Calculated properties

KCoO2 [P4/nmm, no. 129] by r2SCAN+rVV10 => theoretical Eg 1.4 eV
copper indium diselenide [Pna2_1, no. 33] by HSE06 hybrid DFT => theoretical Eg 0.8 eV; vs measured: CuInSe2 (chalcopyrite, I-42d): band gap = 1.05 eV (direct)